Computed values

Ti4InAg5Al6 intermetallic [Fmmm] by PBEsol => formation energy per atom -0.24 eV atom⁻¹
Na4Lu4Se5S3 [Cm] by N12 (remark: doubtful: it includes the strain energy of another functional's geometry) => formation energy per atom -1.58 eV atom⁻¹
Ga3PAs2 [Cc] by PBEsol => formation energy per atom -0.34 eV atom⁻¹
Ba2MgGe2O7 [P-421m] by PBEsol => formation energy per atom -2.45 eV atom⁻¹
YPtAg2 intermetallic [I4/mmm] by r2SCAN => formation energy per atom -0.60 eV atom⁻¹
ScMnRuSi2 (scandium manganese ruthenium silicide) [I-4m2] by r2SCAN+rVV10 (remark: doubtful: it includes the strain energy of another functional's geometry) => formation energy per atom -0.77 eV atom⁻¹
Ni3Au2Zn3 intermetallic [P-4m2] by SCAN (remark: doubtful: it includes the strain energy of another functional's geometry) => formation energy per atom -0.16 eV atom⁻¹
Sc3As2S [Immm] by PBEsol => formation energy per atom -1.65 eV atom⁻¹